First-principles data

Within vdW-DF2, SiMe3(NHSiMe3) adsorbed on TiN(111), with a full layer of NH in the places of the next N (intact molecule, surface coverage 0.68 nm^-2) (remark: not checked against measurements; an idealized termination) is found to have an adsorption energy E_ads (negative = exothermic) of -0.63 eV.